IrB (Cmcm, orthorhombic) was studied in DFT (PBEsol), where its formation energy per atom equals -0.2 eV per atom.

Within DFT (PBEsol), W₄Pt₅Cu (P4/mmm, tetragonal) is found to have a formation energy per atom of -0.2 eV per atom.

Ti₂PtS₄Se₂ (Cm, monoclinic) was studied in RPA@r²SCAN, where its formation energy per atom equals -1.0 eV per atom.

An isolated sheet of WVS₄ (Pmma, orthorhombic) (1 layer) was studied in PET-MAD-S 1.6 (machine-learned potential) (remark: doubtful: it includes the strain energy of another functional's geometry), where its formation energy per atom equals -1.0 eV per atom.

Within r²SCAN+D3(BJ), Bi₂SSeTe (Pm, monoclinic) is found to have a formation energy per atom of -0.4 eV per atom.

Within r²SCAN+SOC, MgPt₂Al (P4/mmm, tetragonal) (remark: doubtful: it includes the strain energy of another functional's geometry) is found to have a formation energy per atom of -1.0 eV per atom.

Within r²SCAN+rVV10, Ti₂MnTe₆ (C2/m, monoclinic) is found to have a formation energy per atom of -0.7 eV per atom.

An isolated sheet of WReS₄ (P1̄, triclinic) (1 layer) was studied in r²SCAN+D3(BJ), where its formation energy per atom equals -0.7 eV per atom.

Within DFT (LDA), CdZn₄S₃Te₂ (Imm2, orthorhombic) (remark: doubtful: it includes the strain energy of another functional's geometry) is found to have a formation energy per atom of -0.5 eV per atom.

Within DFT (r2SCAN), BeMg₂Te₂Se (Cm, monoclinic) is found to have a formation energy per atom of -0.9 eV per atom.

Within MACE-MPA-0 (machine-learned potential), Mn₄FeAl₅ (P4/mmm, tetragonal) is found to have a formation energy per atom of -0.3 eV per atom.

Rb₄TeSSe₄ (Cm, monoclinic) was studied in WC (remark: doubtful: it includes the strain energy of another functional's geometry), where its formation energy per atom equals -0.8 eV per atom.

Within DFT (r2SCAN), MgZnHg4Se6 (Cm) is found to have a formation energy per atom of -0.5 eV per atom.

HfNb₂WC₄ (Cm, monoclinic) was studied in PET-OMat-S (machine-learned potential), where its formation energy per atom equals -0.5 eV per atom.

V₁₂GaCoRh₂ (Fm3̄, cubic) was studied in DFT (PBEsol), where its formation energy per atom equals -0.3 eV per atom.

Within DFT (r2SCAN), Cs₂GeF₂Br₄ (I4/mmm, tetragonal) is found to have a formation energy per atom of -1.9 eV per atom.